Computed values

ωB97M-V//ωB97X-D3(BJ) gives gaseous ReO2Me (name: methyldioxorhenium) a Re 5d share of the orbital emptied by vertical ionization of 64 %, a Re 6s share of the orbital emptied by vertical ionization of 23 %, a O 2p share of the orbital emptied by vertical ionization of 10 % and a root-mean-square radius of the orbital emptied by vertical ionization of 1.4 Å.
ωB97M-V//ωB97X-D3(BJ) gives gaseous ReOCl (name: chlorooxorhenium) a Re 5d share of the orbital emptied by vertical ionization of 58 %, a Re 6s share of the orbital emptied by vertical ionization of 37 % and a root-mean-square radius of the orbital emptied by vertical ionization of 1.4 Å.